First-principles data

MgHg4S3Te2 (R3m) by r2SCAN0 -> theoretical Eg^dir 0.486 eV
HfTi2Ni4Sb4 (Ama2), on the lattice of HfTi2Pt4Sb4 by PBEsol (remark: doubtful) -> harmonic mean of the directional hole effective masses 0.630 m0
CuAuO (P2₁/m), under biaxial strain of +1% in the (100) plane, other dimensions fixed by r2SCAN (remark: doubtful: two programs disagree under PBEsol) -> E(ε) − E(0) 1.848 meV/atom
NiY₅Se₄ (I4/m), +2.4% biaxial strain parallel to (001) by LDA -> electronic density of states near the Fermi level (within about 0.2 eV) 0.775 states/eV per atom
Cu₉Se₈ (Fm3̄m) by r2SCAN (remark: doubtful: it includes the strain energy of another functional's geometry) -> ΔHf -0.17 eV/atom
NbBi₂KO₆ (C2/m) by PBEsol -> atomic volume 15.3 A^3/atom
Al₆MnLa (P4/mmm), ferromagnetically ordered by LDA -> atomic volume 18.5 A^3/atom
V2TiSi2C5 (P3m1), on the lattice of W2TiSi2C5 by r2SCAN -> mean nearest-neighbour (NN) spacing 1.945 Å, ⟨d⟩ from the V site to its 4 NNs 1.996 Å